Calculated properties

Within r²SCAN+U+rVV10, rhombohedral Tl₆CoCl₈ (#166) is found to have a Bader partial charge averaged over Tl sites of 0.74 e, a Bader partial charge averaged over Co sites of 1.29 e and a Bader partial charge averaged over Cl sites of -0.71 e.
Within r²SCAN, monoclinic La₆Pt₅ (#12) is found to have a Bader partial charge averaged over La sites of 1.42 e and a Bader partial charge averaged over Pt sites of -1.70 e.
rhombohedral Tl₂SrGeI₆ (#146) was studied in r²SCAN+rVV10, where its Bader partial charge averaged over Tl sites equals 0.62 e, its Bader partial charge averaged over Sr sites equals 1.53 e, its Bader partial charge averaged over Ge sites equals 0.82 e and its Bader partial charge averaged over I sites equals -0.60 e.
Y11Co4Ga9 (Cmmm) was studied in r²SCAN, where its Bader partial charge averaged over Y sites equals 1.45 e, its Bader partial charge averaged over Co sites equals -1.26 e and its Bader partial charge averaged over Ga sites equals -1.21 e.
Within r²SCAN+rVV10, monoclinic GaTeS₃ (#14) is found to have a Bader partial charge averaged over Ga sites of 1.30 e, a Bader partial charge averaged over Te sites of 0.96 e and a Bader partial charge averaged over S sites of -0.75 e.
Within r²SCAN, rhombohedral Zr₃TiCo₈ (#160) is found to have a Bader partial charge averaged over Zr sites of 1.42 e, a Bader partial charge averaged over Ti sites of 1.29 e and a Bader partial charge averaged over Co sites of -0.70 e.
Within r²SCAN+rVV10, monoclinic Np₂SnCl₈ (#12) is found to have a Bader partial charge averaged over Np sites of 2.09 e, a Bader partial charge averaged over Sn sites of 1.36 e and a Bader partial charge averaged over Cl sites of -0.69 e.
Within r²SCAN, tetragonal Sr₂Au₄ZnGa₃ (#115) is found to have a Bader partial charge averaged over Sr sites of 1.45 e, a Bader partial charge averaged over Au sites of -1.06 e, a Bader partial charge averaged over Zn sites of 0.30 e and a Bader partial charge averaged over Ga sites of 0.34 e.
BaBe2(BO3)2 (C2/c) was studied in r²SCAN, where its Bader partial charge averaged over Ba sites equals 1.68 e, its Bader partial charge averaged over Be sites equals 1.76 e, its Bader partial charge averaged over B sites equals 2.42 e and its Bader partial charge averaged over O sites equals -1.67 e.
LaPd2Au (R-3m) was studied in r²SCAN, where its Bader partial charge averaged over La sites equals 1.65 e, its Bader partial charge averaged over Pd sites equals -0.52 e and its Bader partial charge averaged over Au sites equals -0.61 e.
orthorhombic BaZr₂S₄ (#63) was studied in r²SCAN, where its Bader partial charge averaged over Ba sites equals 1.46 e, its Bader partial charge averaged over Zr sites equals 1.94 e and its Bader partial charge averaged over S sites equals -1.33 e.
monoclinic Ag₂CuCl₆ (#14) was studied in r²SCAN+U+rVV10, where its Bader partial charge averaged over Ag sites equals 0.83 e, its Bader partial charge averaged over Cu sites equals 1.00 e and its Bader partial charge averaged over Cl sites equals -0.44 e.
Within r²SCAN, tetragonal La₂RuRh₃Si₄ (#115) is found to have a Bader partial charge averaged over La sites of 1.58 e, a Bader partial charge averaged over Ru sites of -0.95 e, a Bader partial charge averaged over Rh sites of -0.99 e and a Bader partial charge averaged over Si sites of 0.19 e.
hexagonal Ti₆CuBi₂ (#189) was studied in r²SCAN, where its Bader partial charge averaged over Ti sites equals 0.95 e, its Bader partial charge averaged over Cu sites equals -2.28 e and its Bader partial charge averaged over Bi sites equals -1.70 e.
TcIBr3 (Cc) was studied in r²SCAN+rVV10, where its Bader partial charge averaged over Tc sites equals 1.27 e, its Bader partial charge averaged over I sites equals -0.15 e and its Bader partial charge averaged over Br sites equals -0.37 e.
Within r²SCAN+rVV10, monoclinic KLiScCl₅ (#15) is found to have a Bader partial charge averaged over K sites of 0.88 e, a Bader partial charge averaged over Li sites of 0.90 e, a Bader partial charge averaged over Sc sites of 2.03 e and a Bader partial charge averaged over Cl sites of -0.76 e.
hexagonal La₇Ir₅In₆Ge₃ (#174) was studied in r²SCAN, where its Bader partial charge averaged over La sites equals 1.47 e, its Bader partial charge averaged over Ir sites equals -1.52 e, its Bader partial charge averaged over In sites equals -0.06 e and its Bader partial charge averaged over Ge sites equals -0.78 e.
Within r²SCAN+rVV10, orthorhombic Fr₂CrS₂ (#72) is found to have a Bader partial charge averaged over Fr sites of 0.77 e, a Bader partial charge averaged over Cr sites of 1.12 e and a Bader partial charge averaged over S sites of -1.33 e.
monoclinic Ce₄MnBr₅ (#12) was studied in r²SCAN+rVV10, where its Bader partial charge averaged over Ce sites equals 1.33 e, its Bader partial charge averaged over Mn sites equals -1.58 e and its Bader partial charge averaged over Br sites equals -0.75 e.
orthorhombic Nd₄GaSbS₉ (#41) was studied in r²SCAN, where its Bader partial charge averaged over Nd sites equals 1.97 e, its Bader partial charge averaged over Ga sites equals 1.34 e, its Bader partial charge averaged over Sb sites equals 1.22 e and its Bader partial charge averaged over S sites equals -1.16 e.
Within r²SCAN+rVV10, triclinic RbCuI₂Cl₆ (#2) is found to have a Bader partial charge averaged over Rb sites of 0.88 e, a Bader partial charge averaged over Cu sites of 1.01 e, a Bader partial charge averaged over I sites of 0.45 e and a Bader partial charge averaged over Cl sites of -0.46 e.
tetragonal BaIr₂Sn₂ (#139) was studied in r²SCAN, where its Bader partial charge averaged over Ba sites equals 1.29 e, its Bader partial charge averaged over Ir sites equals -0.93 e and its Bader partial charge averaged over Sn sites equals 0.29 e.
Within r²SCAN, tetragonal CrFe₂Pt (#123) is found to have a Bader partial charge averaged over Cr sites of 0.82 e, a Bader partial charge averaged over Fe sites of 0.28 e and a Bader partial charge averaged over Pt sites of -1.38 e.
monoclinic SrPdSn (#14) was studied in r²SCAN, where its Bader partial charge averaged over Sr sites equals 1.39 e, its Bader partial charge averaged over Pd sites equals -1.02 e and its Bader partial charge averaged over Sn sites equals -0.37 e.
Within r²SCAN+rVV10, monoclinic CuMnInTe₃ (#8) is found to have a Bader partial charge averaged over Cu sites of 0.22 e, a Bader partial charge averaged over Mn sites of 0.94 e, a Bader partial charge averaged over In sites of 0.81 e and a Bader partial charge averaged over Te sites of -0.66 e.
Within r²SCAN, cubic Co₁₀GeB₃ (#225) is found to have a Bader partial charge averaged over Co sites of 0.12 e, a Bader partial charge averaged over Ge sites of 0.26 e and a Bader partial charge averaged over B sites of -0.48 e.
Within r²SCAN, ScMgGe (P-62m) is found to have a Bader partial charge averaged over Sc sites of 1.40 e, a Bader partial charge averaged over Mg sites of 1.50 e and a Bader partial charge averaged over Ge sites of -2.90 e.
Within r²SCAN+rVV10, Y8PtSb3Te4 (R-3m) is found to have a Bader partial charge averaged over Y sites of 1.73 e, a Bader partial charge averaged over Pt sites of -2.57 e, a Bader partial charge averaged over Sb sites of -1.83 e and a Bader partial charge averaged over Te sites of -1.44 e.
Within r²SCAN, monoclinic Zr₃NiPd₃As₄ (#6) is found to have a Bader partial charge averaged over Zr sites of 1.67 e, a Bader partial charge averaged over Ni sites of -0.16 e, a Bader partial charge averaged over Pd sites of -0.47 e and a Bader partial charge averaged over As sites of -0.86 e.
Within r²SCAN, hexagonal CaY₅ (#189) is found to have a Bader partial charge averaged over Ca sites of 1.09 e and a Bader partial charge averaged over Y sites of -0.19 e.
monoclinic Na₂Ag₂ThTe₄ (#12) was studied in r²SCAN+rVV10, where its Bader partial charge averaged over Na sites equals 0.86 e, its Bader partial charge averaged over Ag sites equals 0.06 e, its Bader partial charge averaged over Th sites equals 2.02 e and its Bader partial charge averaged over Te sites equals -0.97 e.
Within r²SCAN, tetragonal LaRhGa₄Ge₂ (#123) is found to have a Bader partial charge averaged over La sites of 1.50 e, a Bader partial charge averaged over Rh sites of -1.04 e, a Bader partial charge averaged over Ga sites of 0.26 e and a Bader partial charge averaged over Ge sites of -0.74 e.